First-principles data

At the PBE level, monoclinic In6PAs4Sb (Pm) (-2% biaxial strain in the (001) plane) shows a strain-induced change in total energy of 7.903 meV per atom and a half-trace of the in-plane stress tensor (compression negative) of -2.163 GPa. At the PBE level, tetragonal SnGeS2 (P4/mmm) (remark: without LO-TO splitting) shows a highest-frequency Γ mode without LO–TO splitting of 160 cm⁻¹.